{"compound": "Si4CGe3", "space_group": "P-4m2, no. 115", "system": "As on the Ge site (site 1 of 2), 1 out of 12", "method": "r²SCAN", "energy of substitution [eV]": 0.04}
{"compound": "ScZr2As", "space_group": "Cmcm, no. 63", "system": "P on the As site, 1 out of 6", "method": "r²SCAN", "energy of substitution [eV]": -0.34}
{"compound": "A15 V3Au", "space_group": "Pm-3n", "system": "Ta substituting for Au, 1 in 8", "method": "GGA-PBEsol", "energy of substitution [eV]": 0.07}
{"compound": "Ca5Au4In", "space_group": "P4/mmm, no. 123", "system": "Pt on the Au site (site 2 of 2), 1 out of 16", "method": "PET-OMat-S (machine-learned potential)", "energy of substitution [eV]": -0.12}
{"compound": "Y2Cu3GaGe4", "space_group": "C222", "system": "Li substituting for Cu (4-fold site), 1 in 9", "method": "HSE", "energy of substitution [eV]": -0.54}
{"compound": "CaMgGe", "space_group": "P4/nmm", "system": "As substituting for Ge, 1 in 8", "method": "GGA-PBEsol", "energy of substitution [eV]": -0.58}
{"compound": "SrHOI", "space_group": "P6_3mc, no. 186", "system": "S on the I site, 1 out of 8", "method": "GGA-PBEsol", "energy of substitution [eV]": 2.30}
{"compound": "Cd3SbClI2", "space_group": "Pm", "system": "Se substituting for I (2-fold site), 1 in 8", "method": "HSE", "remark": "doubtful", "energy of substitution [eV]": 1.38}